Within r2SCAN+U, Ni3PtO6 [P21/c] is found to have an average Bader charge of Ni of 1.40 e, an average Bader charge of Pt of 1.77 e and an average Bader charge of O of -0.99 e.
Within DFT-r2SCAN, SrN2 [I4/mmm] is found to have an average Bader charge of Sr of 1.54 e and an average Bader charge of N of -0.77 e.
Within DFT-r2SCAN, Ba2 K1 O5 Pa1 [Immm] is found to have an average Bader charge of K of 0.87 e, an average Bader charge of Ba of 1.53 e, an average Bader charge of Pa of 2.87 e and an average Bader charge of O of -1.36 e.
V6O5F19 [P1] was studied in r2SCAN+U+rVV10, where its average Bader charge of V equals 2.49 e, its average Bader charge of O equals -0.78 e and its average Bader charge of F equals -0.58 e.
Within DFT-r2SCAN, Ni3Cu [P63/mmc] is found to have an average Bader charge of Ni of -0.01 e and an average Bader charge of Cu of 0.03 e.
Within DFT-r2SCAN, Cu1 P2 Y1 [P4/nmm] is found to have an average Bader charge of Y of 1.78 e, an average Bader charge of Cu of 0.19 e and an average Bader charge of P of -0.99 e.
Mn4 Se8 Zn1 [F-43m] was studied in DFT-r2SCAN, where its average Bader charge of Zn equals 0.81 e, its average Bader charge of Mn equals 1.19 e and its average Bader charge of Se equals -0.69 e.
Ag1 Ca1 S3 Sc1 [P2_1/m] was studied in DFT-r2SCAN, where its average Bader charge of Ag equals 0.21 e, its average Bader charge of Ca equals 1.55 e, its average Bader charge of Sc equals 1.87 e and its average Bader charge of S equals -1.21 e.
Within DFT-r2SCAN, Fe2 Ni1 P2 Ru1 [Pmc2_1] is found to have an average Bader charge of Fe of 0.46 e, an average Bader charge of Ni of 0.07 e, an average Bader charge of Ru of 0.09 e and an average Bader charge of P of -0.54 e.
Within DFT-r2SCAN, Al1 S6 Ta3 [P6_3/mcm] is found to have an average Bader charge of Al of 2.37 e, an average Bader charge of Ta of 1.59 e and an average Bader charge of S of -1.19 e.
Within DFT-r2SCAN, Na3Mg(CO3)(PO4) [P21/m] is found to have an average Bader charge of Na of 0.89 e, an average Bader charge of Mg of 1.77 e, an average Bader charge of C of 2.34 e, an average Bader charge of P of 3.88 e and an average Bader charge of O of -1.52 e.
ordered HgSe0.75S0.25 [Pmn2_1] was studied in r2SCAN+rVV10, where its average Bader charge of Hg equals 0.48 e, its average Bader charge of Se equals -0.44 e and its average Bader charge of S equals -0.58 e.